With MACE-MPA-0+D3(BJ) (machine-learned potential), we obtain for Ga9In3S9SeTe2 [P31m] a shear modulus (VRH average) of 19.56 GPa, a VRH Young's modulus of 48.73 GPa, an ω_max(Γ) of the simulation cell of 315.3 cm^-1 and an E_mix (ref. InGa3SeS3 and InGa3TeS3, both P3m1) of -2.007 meV per atom.